Compound & Space group & Case & Method & Remark & Result \\
\hline
Cd1 H2 & Fm-3m & (111) face, d_slab = 14.6 Å & r2SCAN+D3(BJ)-ATM & - & calculated VBM–CBM gap 0.00 eV \\
CrOCl (chromium(III) oxychloride) & Pmmn & - & rev-vdW-DF2 & - & average volume per atom 15.8 Å³ per atom \\
InGaPAs & P3m1 & (11-20) surface, 6.1 Å film & GGA-PBE & - & electron affinity 4.47 eV \\
IrCoCdSi & P4mm & (110) surface, 8.0 Å film & optB88-vdW & - & electronic density of states near the Fermi level (within about 0.2 eV) 0.696 states/eV per atom; spin polarisation near the Fermi level -29.73 %; largest local magnetic moment (spin contribution) 0.668 μB \\
Cu3 In1 O2 & R-3m & (0001) face, d_slab = 13.0 Å & GGA-PBEsol & - & surface formation energy 0.11 J/m2 \\
Mg2 O6 Sn1 Ti1 & R3 & - & rigid-ion Morse (force field) & - & transverse sound velocity v_t of the polycrystalline aggregate 3.963 km/s; Θ_D (elastic) 592.2 K \\
Sb2 Se2 Te1 & R3m & - & HSE03 & doubtful: the step to a band edge, which was taken from another method's bands, may not hold here & calculated direct band gap 0.244 eV \\
C2 Hf1 Si1 & P3m1 & (11-20) face, d_slab = 8.4 Å & r²SCAN & - & E_vac − E_VBM 3.88 eV \\
In2GaAlN4 & Cm & - & PBE+D4 & - & calculated VBM–CBM gap 0.73 eV \\
Ge1 Mg3 N3 P3 Si2 & P31m & - & GGA-PBEsol & - & orientationally averaged electronic relative permittivity ε_r,∞ 7.499; isotropically averaged refractive index n(λ → ∞) 2.738 \\
Cu2 S1 Te1 & P4mm & two-dimensional crystal, 1-layer slab & r²SCAN & doubtful & electronic density of states near the Fermi level (within about 0.2 eV) 0.480 states/eV per atom \\
orthorhombic CoTe2 & Pnnm & (010) surface, 12.6 Å film & GGA-PBE & doubtful & largest local magnetic moment (spin contribution) 0.002 μB \\